We ran PBEsol on r²SCAN+rVV10 geometries on anatase-type TiO2 with Ti-site co-doping by 1 In and 1 V per 16 formula units (space group P1, fully optimized lattice, most stable atomic arrangement found, axes referred to ideal anatase with a ≤ b) (remark: not checked against measurements) and found that its site-averaged aa component of the In Born effective charge tensor is 3.84 e, its ⟨Z*bb⟩ of In is 3.72 e, its average c-axis Born charge of indium is 3.95 e, its site-averaged aa component of the O Born effective charge tensor is -3.13 e, its ⟨Z*bb⟩ of O is -3.05 e and its average c-axis Born charge of oxygen is -2.76 e. When anatase-type TiO2 with Ti-site co-doping by 1 In and 1 Sb per 16 formula units (space group P1, fully optimized lattice, most stable atomic arrangement found, axes referred to ideal anatase with a ≤ b) is calculated with PBEsol on r²SCAN+rVV10 geometries (remark: not checked against measurements), the site-averaged aa component of the In Born effective charge tensor is 3.90 e, the ⟨Z*bb⟩ of In is 3.81 e, the average c-axis Born charge of indium is 3.76 e, the site-averaged aa component of the O Born effective charge tensor is -3.07 e, the ⟨Z*bb⟩ of O is -3.03 e and the average c-axis Born charge of oxygen is -2.70 e.